Computed values

the orthorhombic Ba2GaSbS5(010) surface (Pnma) (top layer Ba, then S, from the bulk band edges) was studied in HSE06, where its electron affinity (EA) equals 1.09 eV. Within HSE06, the orthorhombic LaGaOSe2(100) surface (Pca2_1) (top layer half a plane of O, then Ga, from the bulk band edges) is found to have an electron affinity (EA) of 3.61 eV. the orthorhombic BaLaCuTe3(001) surface (Pnma) (top layer Ba, then Te, from the bulk band edges) was studied in r²SCAN+rVV10, where its electron affinity (EA) equals 2.24 eV. the orthorhombic Ca3InN3(111) surface (Cmcm) (top layer Ca, then CaN, from the bulk band edges) was studied in r2SCAN, where its electron affinity (EA) equals 2.35 eV. Within HSE06, the monoclinic YSnF7(001) surface (P2_1) (top layer F, then 2 F, from the bulk band edges) is found to have an electron affinity (EA) of 4.57 eV. the orthorhombic TlFe2Se2(021) surface (Cmcm) (top layer half a plane of Fe, then Se, from the bulk band edges) was studied in HSE06, where its electron affinity (EA) equals 3.31 eV. the cubic niobium iron antimonide(110) surface (F-43m) (top layer NbFeSb, then NbFeSb, from the bulk band edges) was studied in HSE06, where its electron affinity (EA) equals 3.12 eV. Within r²SCAN+U, the trigonal BaMn2F6(11-20) surface (P-31m) (top layer 2 F, then F, from the bulk band edges) is found to have an electron affinity (EA) of 2.17 eV. Within r2SCAN, the phenakite-type FLiBe(10-11) surface (top layer Be, then Li, from the bulk band edges) is found to have an electron affinity (EA) of 0.45 eV. the orthorhombic Bi3TaO7(110) surface (C222_1) (top layer half a plane of O, then Bi, Bi, half a plane of O and O, from the bulk band edges) was studied in HSE06, where its electron affinity (EA) equals 2.17 eV. Within r2SCAN, the hexagonal Sr2CuAgAs2(0001) surface (P-6m2) (top layer half a plane of Sr, then AgAs, from the bulk band edges) (remark: The ionisation energy lies outside the usual range, so it may be wrong) is found to have an electron affinity (EA) of 1.28 eV. Within HSE06, the (11-1) surface of Be2Sn2AsP3 (C2) (ending in P over BeSn, from the bulk band edges) is found to have an electron affinity (EA) of 4.07 eV.